Task: estimate the PBE result for orthorhombic SbNbO4 (space group No. 65) (remark: doubtful: it includes the strain energy of another functional's geometry).
Answer: ΔHf -1.88 eV per atom

Q: What does PW91 give for tetragonal SnIBr (space group No. 129) (remark: doubtful: it includes the strain energy of another functional's geometry)?
A: The ΔHf is -0.67 eV per atom.

Q: What does PBE+D3(BJ) give for orthorhombic ordered Sn0.5Si0.5O2 (space group No. 20) (remark: doubtful: it includes the strain energy of another functional's geometry)?
A: The ΔHf is -2.08 eV per atom.

Q: What does PBEsol give for orthorhombic ordered Cs0.5Rb0.5GaBr0.5Cl2.5 (space group No. 44)?
A: The ΔHf is -1.42 eV per atom.

Q: What does r2SCAN give for Mg3Cd (space group P63/mmc) (remark: doubtful: it includes the strain energy of another functional's geometry)?
A: The ΔHf is -0.08 eV per atom.
Experimentally, it has a formation enthalpy of -22 kJ/mol for Mg3Cd, or -0.058 eV/atom (D019).

Q: What does MS2 give for monoclinic ordered Sn0.375Ge0.625 (space group No. 6)?
A: The ΔHf is 0.09 eV per atom.

Task: estimate the r2SCAN result for Ba2BiNbO6 (space group Amm2).
Answer: ΔHf -2.65 eV per atom

Task: estimate the PBE result for monoclinic ordered PbSi0.5Ge0.5O4 (space group No. 6).
Answer: ΔHf -1.30 eV per atom